compound	case	theory	remark	result
amorphous HfO2 with 6.7×10¹⁴ OH/cm²	reaction O-H* + Ru(acac)3 → O-Ru(acac)2* + Hacac (Ru(acac)3 = tris(acetylacetonato)ruthenium), 2.39 nm² cell	r2SCAN+rVV10	this method missed its lab check on barriers; one patch of a glass that a learned potential made	activation barrier relative to the adsorbed state 1.30 eV; energy of the transition state with respect to the separated reactants -0.26 eV
bare TiN(100)	reaction [C5H7O2]* + Ru(cymene)(chd) → [C5H7O2]Ru(cymene)* + chd (Ru(cymene)(chd) = (1,3-cyclohexadiene)(p-cymene)ruthenium) at a full inhibitor layer of acetylacetone (enol) (bound by Hacac → C5H7O2* + ½ H2; 3.4 per nm²), 1.78 nm² cell	r2SCAN+rVV10	not checked against measurements; from a constrained structure, not a true saddle; its electronic state is in doubt	activation barrier relative to the adsorbed state 5.44 eV
low-cristobalite SiO2(101) carrying 4.9 surface-bound NH2 species per nm²	reaction N-H* + HfCp(NMe2)3 → N-Hf(NMe2)3* + CpH (HfCp(NMe2)3 = (cyclopentadienyl)tris(dimethylamido)hafnium), 1.63 nm² cell	ωB97M-V//r2SCAN+rVV10	r2SCAN+rVV10 missed its lab check on barriers; a higher saddle may lie on the way; a lower path may exist; the slab has a lower form; the surface is metastable, as it has a lower form	activation barrier relative to the adsorbed state 1.93 eV; energy of the transition state with respect to the separated reactants 0.95 eV